Simulation summary

[HSE06] CaIrPb2 in Cmcm, #63, +2% biaxial strain parallel to (001): density of states within about 0.2 eV of the Fermi level = 0.410 states/eV per atom, energy relative to the unstrained cell = 4.586 meV/atom, mean in-plane stress, positive in tension = 1.612 GPa
[HSE06] Ta3Cr2Mo4 in P-3m1, #164, +1.5% [1-100] uniaxial strain: density of states within about 0.2 eV of the Fermi level = 0.477 states/eV per atom, energy relative to the unstrained cell = 2.069 meV/atom, uniaxial stress, positive in tension = 2.622 GPa